First-principles data

Q: What does r2SCAN+rVV10 give for As on Mo's site in 2H-MoTe2 [P63/mmc] (remark: the spin is unsure)?
A: The on-site magnetic moment of As in the -2 charge state, integrated over the PAW sphere is 0.01 μ_B.

Task: estimate the r²SCAN result for As_O in HfSiO4 [I4_1/amd, no. 141].
Answer: on-site magnetic moment of As in the +2 charge state, integrated over the PAW sphere 0.35 μ_B and on-site magnetic moment of As in the 0 charge state, integrated over the PAW sphere 0.40 μ_B

Task: estimate the r²SCAN result for As_O in YAG (Y3Al5O12) [Ia-3d, no. 230].
Answer: on-site magnetic moment of As in the +4 charge state, integrated over the PAW sphere 0.34 μ_B and on-site magnetic moment of As in the 0 charge state, integrated over the PAW sphere 0.35 μ_B